First-principles data

## Si dangling bond (backed by two C and one N) with added H near the interface of nitrided SiO2 on 4H-SiC(11-20), 0.7 Å into the 4H-SiC from interface 1
r2SCAN results
remark: one site in one model; a lower structure may be missing; the same calculation in HSE06 missed its lab check
binding energy (positive if bound) relative to interstitial H 6.8 Å into the 4H-SiC (Fermi level at the VBM of 4H-SiC): 1.78 eV
binding energy (positive if bound) relative to interstitial H 6.8 Å into the 4H-SiC (Fermi level at mid-gap of 4H-SiC): 3.99 eV
binding energy (positive if bound) relative to interstitial H 6.8 Å into the 4H-SiC (Fermi level at the CBM of 4H-SiC): 2.62 eV